DFT results

Crystal & Case & Theory & Remark & Result \\
\hline
the gas-phase dissociative ionization e⁻ + PbO → Pb + O⁺ + 2 e⁻ & - & CCSD(T)//ωB97X-D3(BJ) & not checked against measurements; a large triples correction; an atom's spin-orbit lowering may be too small & 0 K thermochemical threshold energy 17.70 eV \\
coherent epitaxial Rh film on Au(111) & 2 monolayers & r²SCAN+rVV10 & - & work function 4.77 eV; nearest-neighbour distance between first-layer atoms and substrate Au atoms 2.83 angstrom; average Bader charge of the first-layer atoms 0.11 e; unsigned Hirshfeld spin moment per atom in the outermost layer 1.49 μB; d-band centre of the outermost atomic layer, referenced to the Fermi energy -1.65 eV \\